Computed values

With r²SCAN ΔSCF on r²SCAN+rVV10 geometries, we obtain for a surface Hf atom (bonded to 6 O, and to O of the adsorbate; 1.8 Å below the adsorbate-free surface's top heavy atom) beside intact adsorbed acetic acid on hydroxylated monoclinic HfO2(-111), with 2.3 terminal OH and 2.3 bridging OH per nm² (coverage 0.76 per nm²) (remark: its lab check passed, but had no case like this; at best metastable, as a reacted form is lower; less sure for a transition metal in a compound) a core-level Hf 4f7/2 binding-energy shift (relative to the substrate's own line) of 0.20 eV, an initial-state part of the Hf 4f7/2 shift (relative to the substrate's own line) of 0.12 eV and a final-state (screening) part of the Hf 4f7/2 shift (relative to the substrate's own line) of 0.08 eV.
With HSE06 ΔSCF on r²SCAN+rVV10 geometries, we obtain for a Hf atom (bonded to 4 N, and to 3 N of the surface) of intact adsorbed Hf(NMe2)4 on beta-Si3N4 (0001) (clean surface) (coverage 0.67 per nm²) (remark: not checked against measurements; the surface is metastable, as it has a lower form; partly dissociated, with a bond stretched by over 18%; less sure, as electrons probably drifted into a level that the hole pulls down; less sure for a transition metal in a compound) a core-level Hf 4f7/2 binding-energy shift (relative to Hf bonded to 4 N in gaseous Hf(NMe2)4) of 1.94 eV.
Calculations on a Hf atom (in C4H13HfN2O; bonded to 2 N and O, and to 2 O of the surface) of the adsorbed product of the step O-Hf(C5H5)(NMe2)2* + H2O → O-Hf(NMe2)2(OH)* + CpH (earlier: HfCp(NMe2)3 binds at O-H and loses NMe2 as HNMe2) on hydroxylated α-cristobalite SiO2(101) (single silanols, 4.9 OH/nm²) (coverage 0.61 per nm²) with r²SCAN ΔSCF on r²SCAN+rVV10 geometries (remark: not checked against measurements; the product may have lower forms; less sure for a transition metal in a compound) yield a core-level Hf 4f7/2 binding-energy shift (relative to Hf bonded to 3 N and 5 C in gaseous HfCp(NMe2)3) of 1.38 eV, an initial-state part of the Hf 4f7/2 shift (relative to Hf bonded to 3 N and 5 C in gaseous HfCp(NMe2)3) of 1.51 eV and a final-state (screening) part of the Hf 4f7/2 shift (relative to Hf bonded to 3 N and 5 C in gaseous HfCp(NMe2)3) of -0.13 eV.
With PBEsol ΔSCF on r²SCAN+rVV10 geometries, we obtain for a Hf atom (bonded to 4 I, and to O and 2 Ir of the surface) of intact adsorbed HfI4 on Ir(111) surface with a 1/4 ML (2×2) oxygen overlayer in fcc hollow sites (coverage 0.98 per nm²) (remark: not checked against measurements; partly dissociated, with a bond stretched by over 18%; at best metastable, as a reacted form is lower; a bond of the surface opens; less sure for a transition metal in a compound) a core-level Hf 4f7/2 binding-energy shift (relative to Hf bonded to 4 I in gaseous HfI4, after adding the adsorbate-free surface's work function) of -2.29 eV.
With HSE06 ΔSCF on r²SCAN+rVV10 geometries, we obtain for a Hf atom (bonded to 4 O, and to 3 O of the surface) of intact adsorbed Hf(OMe)4 on Al2O3 (amorphous, 7.2 surface OH per nm²) (coverage 0.90 per nm²) (remark: not checked against measurements; one small patch, and a learned potential made the glass; the surface is metastable, as it has a lower form; partly dissociated, with a bond stretched by over 18%; a bond of the surface opens; less sure for a transition metal in a compound) a core-level Hf 4f7/2 binding-energy shift (relative to Hf bonded to 4 O in gaseous Hf(OMe)4) of 0.21 eV.
Calculations on a Hf atom (bonded to 4 N, and to Ni of the surface) of intact adsorbed Hf(NMe2)4 on pristine NiAl(110) (coverage 1.08 per nm²) with r²SCAN ΔSCF on r²SCAN+rVV10 geometries (remark: not checked against measurements; less sure for a transition metal in a compound) yield a core-level Hf 4f7/2 binding-energy shift (relative to Hf bonded to 4 N in gaseous Hf(NMe2)4, after adding the adsorbate-free surface's work function) of 0.17 eV, an initial-state part of the Hf 4f7/2 shift (relative to Hf bonded to 4 N in gaseous Hf(NMe2)4, after adding the adsorbate-free surface's work function) of 2.30 eV and a final-state (screening) part of the Hf 4f7/2 shift (relative to Hf bonded to 4 N in gaseous Hf(NMe2)4, after adding the adsorbate-free surface's work function) of -2.13 eV.